{"formula": "Lu2HgF8", "sg": "Cm", "xc": "the Bethe-Salpeter equation (on r2SCAN's bands)", "lowest singlet exciton binding energy from the Bethe–Salpeter equation [eV]": 1.196, "splitting between the lowest singlet and the first non-dark singlet [meV]": 0.000, "singlet–triplet energy gap ΔEST [meV]": 843.1}
{"formula": "rhombohedral PbGeF6", "sg": "R-3", "case": "gap: HSE06", "xc": "the Bethe-Salpeter equation (on r2SCAN's bands)", "lowest singlet exciton binding energy from the Bethe–Salpeter equation [eV]": 1.486, "energy of the first bright exciton relative to the lowest singlet exciton [meV]": 206, "total oscillator strength density of the lowest-lying bright exciton [per nm³]": 8.12, "oscillator strength f of the lowest-energy bright exciton, maximized over light polarization [per nm³]": 24.3, "singlet–triplet energy gap ΔEST [meV]": 497.3}
{"formula": "tetragonal gallium phosphate (GaPO4)", "sg": "I-4", "xc": "the Bethe-Salpeter equation (on r2SCAN's bands)", "lowest singlet exciton binding energy from the Bethe–Salpeter equation [eV]": 1.409, "energy of the first bright exciton relative to the lowest singlet exciton [meV]": 556, "total oscillator strength density of the lowest-lying bright exciton [per nm³]": 2.56, "oscillator strength f of the lowest-energy bright exciton, maximized over light polarization [per nm³]": 7.7, "singlet–triplet energy gap ΔEST [meV]": 312.8}
{"formula": "monoclinic Ra2SiS4", "sg": "P2_1/m", "xc": "the Bethe-Salpeter equation (on r2SCAN's bands)", "lowest singlet exciton binding energy from the Bethe–Salpeter equation [eV]": 0.406, "energy of the first bright exciton relative to the lowest singlet exciton [meV]": 75, "splitting between the lowest singlet and the first non-dark singlet [meV]": 0.000, "singlet–triplet energy gap ΔEST [meV]": 148.3}
{"formula": "orthorhombic lutetium tantalate (LuTaO4)", "sg": "Pnna", "xc": "the Bethe-Salpeter equation (on r2SCAN's bands)", "lowest singlet exciton binding energy from the Bethe–Salpeter equation [eV]": 1.087, "energy of the first bright exciton relative to the lowest singlet exciton [meV]": 518, "splitting between the lowest singlet and the first non-dark singlet [meV]": 0.000, "total oscillator strength density of the lowest-lying bright exciton [per nm³]": 0.40, "oscillator strength f of the lowest-energy bright exciton, maximized over light polarization [per nm³]": 1.2, "singlet–triplet energy gap ΔEST [meV]": 82.3}
{"formula": "orthorhombic Cs5S2Cl", "sg": "P2_12_12_1", "case": "gap: HSE06", "xc": "the Bethe-Salpeter equation (on r2SCAN's bands)", "lowest singlet exciton binding energy from the Bethe–Salpeter equation [eV]": 0.489}
{"formula": "elpasolite K2LiScF6", "sg": "Fm-3m", "xc": "the Bethe-Salpeter equation (on r2SCAN's bands)", "lowest singlet exciton binding energy from the Bethe–Salpeter equation [eV]": 3.438, "energy of the first bright exciton relative to the lowest singlet exciton [meV]": 355, "total oscillator strength density of the lowest-lying bright exciton [per nm³]": 0.91, "oscillator strength f of the lowest-energy bright exciton, maximized over light polarization [per nm³]": 0.9, "singlet–triplet energy gap ΔEST [meV]": 217.6}
{"formula": "trigonal CsNaTl2Be2F8", "sg": "P-3m1", "xc": "the Bethe-Salpeter equation (on r2SCAN's bands)", "lowest singlet exciton binding energy from the Bethe–Salpeter equation [eV]": 1.443, "energy of the first bright exciton relative to the lowest singlet exciton [meV]": 19, "total oscillator strength density of the lowest-lying bright exciton [per nm³]": 11.16, "oscillator strength f of the lowest-energy bright exciton, maximized over light polarization [per nm³]": 16.7, "singlet–triplet energy gap ΔEST [meV]": 1193.6}
{"formula": "ilmenite-type sodium niobate", "sg": "R-3", "xc": "the Bethe-Salpeter equation (on r2SCAN's bands)", "lowest singlet exciton binding energy from the Bethe–Salpeter equation [eV]": 1.434, "energy of the first bright exciton relative to the lowest singlet exciton [meV]": 137, "splitting between the lowest singlet and the first non-dark singlet [meV]": 35, "total oscillator strength density of the lowest-lying bright exciton [per nm³]": 0.28, "oscillator strength f of the lowest-energy bright exciton, maximized over light polarization [per nm³]": 0.4, "singlet–triplet energy gap ΔEST [meV]": 226.6}
{"formula": "tetragonal NaAlS2", "sg": "I-42d", "xc": "the Bethe-Salpeter equation (on r2SCAN's bands)", "lowest singlet exciton binding energy from the Bethe–Salpeter equation [eV]": 0.317, "energy of the first bright exciton relative to the lowest singlet exciton [meV]": 0.000, "total oscillator strength density of the lowest-lying bright exciton [per nm³]": 1.87, "oscillator strength f of the lowest-energy bright exciton, maximized over light polarization [per nm³]": 5.6}
{"formula": "Ba2ZrSnO6", "sg": "Fm-3m", "xc": "the Bethe-Salpeter equation (on r2SCAN's bands)", "lowest singlet exciton binding energy from the Bethe–Salpeter equation [eV]": 0.809, "energy of the first bright exciton relative to the lowest singlet exciton [meV]": 455, "splitting between the lowest singlet and the first non-dark singlet [meV]": 455, "total oscillator strength density of the lowest-lying bright exciton [per nm³]": 6.47, "oscillator strength f of the lowest-energy bright exciton, maximized over light polarization [per nm³]": 6.5, "singlet–triplet energy gap ΔEST [meV]": 169.6}
{"formula": "orthorhombic Mg2PtO4", "sg": "Cmmm", "case": "gap: HSE06", "xc": "the Bethe-Salpeter equation (on r2SCAN's bands)", "lowest singlet exciton binding energy from the Bethe–Salpeter equation [eV]": 1.152, "energy of the first bright exciton relative to the lowest singlet exciton [meV]": 1070, "total oscillator strength density of the lowest-lying bright exciton [per nm³]": 0.33, "oscillator strength f of the lowest-energy bright exciton, maximized over light polarization [per nm³]": 1.0, "singlet–triplet energy gap ΔEST [meV]": 395.5}
{"formula": "trigonal magnesium hexafluorosilicate (MgSiF6)", "sg": "P312", "xc": "the Bethe-Salpeter equation (on r2SCAN's bands)", "lowest singlet exciton binding energy from the Bethe–Salpeter equation [eV]": 1.844, "energy of the first bright exciton relative to the lowest singlet exciton [meV]": 0.000, "total oscillator strength density of the lowest-lying bright exciton [per nm³]": 0.14, "oscillator strength f of the lowest-energy bright exciton, maximized over light polarization [per nm³]": 0.2, "singlet–triplet energy gap ΔEST [meV]": 324.0}
{"formula": "cubic potassium hexafluoroantimonate", "case": "gap: G0W0", "xc": "the Bethe-Salpeter equation (on r2SCAN's bands)", "lowest singlet exciton binding energy from the Bethe–Salpeter equation [eV]": 3.401, "energy of the first bright exciton relative to the lowest singlet exciton [meV]": 860, "splitting between the lowest singlet and the first non-dark singlet [meV]": 567, "total oscillator strength density of the lowest-lying bright exciton [per nm³]": 1.07, "oscillator strength f of the lowest-energy bright exciton, maximized over light polarization [per nm³]": 1.1, "singlet–triplet energy gap ΔEST [meV]": 344.5}
{"formula": "cubic Cs2PbF6", "sg": "Fm-3m", "xc": "the Bethe-Salpeter equation (on r2SCAN's bands)", "lowest singlet exciton binding energy from the Bethe–Salpeter equation [eV]": 2.824, "energy of the first bright exciton relative to the lowest singlet exciton [meV]": 544, "total oscillator strength density of the lowest-lying bright exciton [per nm³]": 1.73, "oscillator strength f of the lowest-energy bright exciton, maximized over light polarization [per nm³]": 1.7, "singlet–triplet energy gap ΔEST [meV]": 912.8}
{"formula": "trigonal NaCaYF6", "sg": "P3", "xc": "the Bethe-Salpeter equation (on r2SCAN's bands)", "lowest singlet exciton binding energy from the Bethe–Salpeter equation [eV]": 1.649, "energy of the first bright exciton relative to the lowest singlet exciton [meV]": 0.000, "splitting between the lowest singlet and the first non-dark singlet [meV]": 0.000, "total oscillator strength density of the lowest-lying bright exciton [per nm³]": 0.13, "oscillator strength f of the lowest-energy bright exciton, maximized over light polarization [per nm³]": 0.4, "singlet–triplet energy gap ΔEST [meV]": 117.0}
{"formula": "tetragonal SrBe2N2", "sg": "I4/mcm", "xc": "the Bethe-Salpeter equation (on r2SCAN's bands)", "lowest singlet exciton binding energy from the Bethe–Salpeter equation [eV]": 0.270, "singlet–triplet energy gap ΔEST [meV]": 6.9}
{"formula": "monoclinic La(CN2)Cl", "sg": "P2_1/m", "case": "gap: HSE06", "xc": "the Bethe-Salpeter equation (on r2SCAN's bands)", "lowest singlet exciton binding energy from the Bethe–Salpeter equation [eV]": 0.945, "energy of the first bright exciton relative to the lowest singlet exciton [meV]": 0.000, "splitting between the lowest singlet and the first non-dark singlet [meV]": 0.000, "total oscillator strength density of the lowest-lying bright exciton [per nm³]": 0.78, "oscillator strength f of the lowest-energy bright exciton, maximized over light polarization [per nm³]": 2.3, "singlet–triplet energy gap ΔEST [meV]": 142.7}
{"formula": "triclinic Lu2HfO5", "sg": "P-1", "xc": "the Bethe-Salpeter equation (on r2SCAN's bands)", "lowest singlet exciton binding energy from the Bethe–Salpeter equation [eV]": 0.508, "energy of the first bright exciton relative to the lowest singlet exciton [meV]": 198, "splitting between the lowest singlet and the first non-dark singlet [meV]": 0.000, "total oscillator strength density of the lowest-lying bright exciton [per nm³]": 0.16, "oscillator strength f of the lowest-energy bright exciton, maximized over light polarization [per nm³]": 0.5, "singlet–triplet energy gap ΔEST [meV]": 63.0}
{"formula": "Rh2TaSbO8", "sg": "Imm2", "case": "gap: HSE06", "xc": "the Bethe-Salpeter equation (on r2SCAN's bands)", "lowest singlet exciton binding energy from the Bethe–Salpeter equation [eV]": 0.205, "splitting between the lowest singlet and the first non-dark singlet [meV]": 35}
{"formula": "monoclinic Li2SrP4O12", "sg": "C2", "xc": "the Bethe-Salpeter equation (on r2SCAN's bands)", "lowest singlet exciton binding energy from the Bethe–Salpeter equation [eV]": 1.371, "energy of the first bright exciton relative to the lowest singlet exciton [meV]": 549, "total oscillator strength density of the lowest-lying bright exciton [per nm³]": 0.19, "oscillator strength f of the lowest-energy bright exciton, maximized over light polarization [per nm³]": 0.6, "singlet–triplet energy gap ΔEST [meV]": 179.4}
{"formula": "monoclinic KNaSO4", "sg": "Cc", "case": "gap: HSE06", "xc": "the Bethe-Salpeter equation (on r2SCAN's bands)", "lowest singlet exciton binding energy from the Bethe–Salpeter equation [eV]": 1.579, "singlet–triplet energy gap ΔEST [meV]": 190.1}
{"formula": "TlMgPS4", "sg": "I222", "case": "gap: HSE06", "xc": "the Bethe-Salpeter equation (on r2SCAN's bands)", "lowest singlet exciton binding energy from the Bethe–Salpeter equation [eV]": 0.724, "energy of the first bright exciton relative to the lowest singlet exciton [meV]": 422, "total oscillator strength density of the lowest-lying bright exciton [per nm³]": 0.49, "oscillator strength f of the lowest-energy bright exciton, maximized over light polarization [per nm³]": 1.5, "singlet–triplet energy gap ΔEST [meV]": 285.5}
{"formula": "SrSiTeO6", "sg": "P-31c", "case": "gap: HSE06", "xc": "the Bethe-Salpeter equation (on r2SCAN's bands)", "lowest singlet exciton binding energy from the Bethe–Salpeter equation [eV]": 1.214, "energy of the first bright exciton relative to the lowest singlet exciton [meV]": 409, "total oscillator strength density of the lowest-lying bright exciton [per nm³]": 0.54, "oscillator strength f of the lowest-energy bright exciton, maximized over light polarization [per nm³]": 0.8, "singlet–triplet energy gap ΔEST [meV]": 294.4}